Calculated properties

Compound  Space group  System  Functional  Work function [eV]
MgBe3C2(10-10) slab  P63mc, hexagonal  -  r2SCAN  2.9
MoFe3Al6Si2(110) slab  P4/mmm, tetragonal  -  r2SCAN  4.5
Li2FeN2(010) slab  Ibam, orthorhombic  -  PBEsol  2.6
Nb4CrC4  I4/m  (001) surface, no spin  PBEsol  4.0
Mo2N3(0001) slab  P63/mmc, hexagonal  -  r2SCAN  7.2
FeCoB(011) slab  Fmmm, orthorhombic  -  PBEsol  4.6
TiNb5C4(11-1) slab  C2/m, monoclinic  -  r2SCAN  3.3
NbFe2C2(001) slab  P-3m1, trigonal  -  r2SCAN  3.9
PtHg(10-10) slab  P6/mmm, hexagonal  -  r2SCAN  4.8
Fe5Si3(201) slab  Pbam, orthorhombic  -  r2SCAN  4.7
ScPdBe2(331) slab  Fm-3m, cubic  -  r2SCAN  3.0
FePd2ZnP  P4/nmm  (113) surface  r2SCAN  4.6
Mn2NbSi(110) slab  Fm-3m, cubic  -  r2SCAN+rVV10  4.7
TiMo2Mn2Ru4Zn2Sb(101) slab  I4/mmm, tetragonal  -  r2SCAN  4.5
InSn3Sb(015) slab  Imma, orthorhombic  -  r2SCAN+rVV10  4.3
VBi3(101) slab  Pnma, orthorhombic  -  r2SCAN+rVV10  4.4